[DFT (r2SCAN)] ZnCu2Al2Te6 (P1): Cu–neighbour distance averaged over the 4 closest atoms = 2.560 Å
[hybrid DFT (HSE06)] orthorhombic Ag1 Cs4 Cu1 Nb2 S8 (F222, No. 22): Cu–neighbour distance averaged over the 4 closest atoms = 2.379 Å
[hybrid DFT (HSE06)] monoclinic Au1 Cu1 S4 (P2/c, No. 13): Cu–neighbour distance averaged over the 4 closest atoms = 2.353 Å
[DFT-PBEsol] monoclinic Cu2 S5 Sr2 U1 (C2/m, No. 12): Cu–neighbour distance averaged over the 4 closest atoms = 2.299 Å
[DFT (r2SCAN)] CuTi2Si2 (C2/m): Cu–neighbour distance averaged over the 4 closest atoms = 2.305 Å
[DFT (r2SCAN)] ziesite (Cu2V2O7) (remark: not the ground state): Cu–neighbour distance averaged over the 4 closest atoms = 1.930 Å